ScInAl2N4 in P3m1, C substituting for N (site 1 of 8), 1 in 32
functional: HSE06
remark: doubtful: it includes the strain energy of another functional's geometry
substitution energy: 4.0 eV

D019 Mn3Ga in No. 194, substitutional W on the Ga site, 1 in every 6 substituted
functional: PBEsol
remark: not the ground state; doubtful
substitution energy: 0.3 eV

V3Mo2Pd in No. 123, substitutional Fe on the vanadium site (next to 4 Mo, 4 Pd and 6 V), 1 in every 12 substituted
functional: HSE06
remark: doubtful: it includes the strain energy of another functional's geometry
substitution energy: -1.0 eV

ZrMoAl6 in P4/mmm, Y substituting for Zr, 1 in 4
functional: r2SCAN-L
substitution energy: 1.1 eV